The (40-1) surface plane of Sn2Cu2Eu (C2/m) (Cu-terminated, with EuSn2 beneath) was studied in r2SCAN meta-GGA, where its work function equals 3.93 eV.
The (0001) surface plane of Y8SiSe4S3 (R-3m) (terminated by 4 Y, with SiS3 beneath) was studied in r2SCAN meta-GGA, where its work function equals 3.71 eV.
The (110) surface of diamond-cubic Ge (Fd-3m) (ending in half a plane of Ge over Ge) was studied in r2SCAN meta-GGA, where its work function equals 5.00 eV. When Ge (Fd-3m) is measured, the work function is 4.62 eV (photoelectric threshold).
Within r2SCAN meta-GGA, the (0001) surface plane of Tl3Dy5 (P6_3/mcm) (terminated by 2 Dy, with Dy3Tl3 beneath) is found to have a work function of 2.50 eV.
Within r2SCAN meta-GGA, the (001) surface of Y2Rh2In3 (C2/m) (ending in In over In) is found to have a work function of 4.29 eV.
The (100) surface of Ag2Zn2F7 (Fd-3m) (ending in F (out of 5 F) over F, AgZn2 (out of Ag2Zn2) and F) was studied in r2SCAN meta-GGA, where its work function equals 6.93 eV.
Within r2SCAN meta-GGA, the (101) surface plane of AuFe2MnN (P4/mmm) (terminated by a half layer of MnFe, with FeAuN beneath) is found to have a work function of 3.64 eV.
The (0001) surface plane of SnGa5Ba5 (P-6m2) (terminated by a half layer of Ba, with BaSn beneath) was studied in r2SCAN meta-GGA, where its work function equals 2.00 eV.
The (010) surface plane of BiPt2La4 (Cmcm) (terminated by 2 La, with La beneath) was studied in r2SCAN meta-GGA, where its work function equals 2.43 eV.
Within r2SCAN meta-GGA, the (0001) surface plane of Fe6Ge2B (P-62m) (Fe3Ge2-terminated, with Fe3B beneath) is found to have a work function of 4.53 eV.
The (001) surface of Ba2MnPd3Sb4 (P-4m2) (ending in Pd over 2 Sb) was studied in r2SCAN+rVV10, where its work function equals 4.61 eV.
The (100) surface plane of ordered AgTe0.5Se1.5 (Cc) (Ag2TeSe3-terminated, with Ag2TeSe3 beneath) was studied in r2SCAN+rVV10, where its work function equals 4.96 eV.
The (112) surface plane of Mn3Ba2As2O2 (I4/mmm) (Ba-terminated, with As beneath) was studied in r2SCAN meta-GGA, where its work function equals 2.89 eV.
The (001) surface plane of In3Au3Sr (Pmmn) (Au-terminated, with 2 In beneath) was studied in r2SCAN meta-GGA, where its work function equals 4.26 eV.
Within r2SCAN meta-GGA, the (10-10) surface plane of AlBaGe (P-6m2) (terminated by a half layer of Ba, with Ge beneath) is found to have a work function of 2.41 eV.
The (001) surface of Ca3Ga3Al2 (Cmcm) (ending in Ca over Al) was studied in r2SCAN meta-GGA, where its work function equals 2.80 eV.
Within r2SCAN meta-GGA, the (101) surface plane of D022 tantalum trialuminide (Al-terminated, with Al and Ta beneath) is found to have a work function of 3.78 eV. When TaAl3 (phase not stated) is measured, the work function is 3 eV (1500 K, approximate).
The (001) surface plane of Yb2Ge (Pnma) (Yb-terminated, with Ge beneath) was studied in r2SCAN meta-GGA, where its work function equals 2.81 eV.
The (100) surface plane of CsCl-type ZnTb (Zn-terminated, with Tb beneath) was studied in r2SCAN meta-GGA, where its work function equals 4.23 eV.
The (11-21) surface plane of In3Pt2PdSc3 (P-62m) (terminated by a half layer of Pd, with In beneath) was studied in r2SCAN meta-GGA, where its work function equals 4.14 eV.
The (001) surface plane of Ga3PtBa (I4mm) (terminated by a half layer of Ba, with Ga beneath) was studied in r2SCAN meta-GGA, where its work function equals 1.94 eV.
Within r2SCAN meta-GGA, the (110) surface plane of Y4La3S8 (C2/m) (terminated by a half layer of La2Y, with 4 S beneath) is found to have a work function of 2.57 eV.
The (110) surface of TiTa5C3 (C2/m) (ending in Ta over Ta, 2 C, Ta, Ta and Ti) was studied in r2SCAN meta-GGA, where its work function equals 3.94 eV.
Within r2SCAN meta-GGA, the (10-11) surface plane of Nb3CrS6 (P6_322) (S-terminated, with S, Nb, S, S, Nb, S, S, Nb, S and Cr beneath) is found to have a work function of 5.04 eV.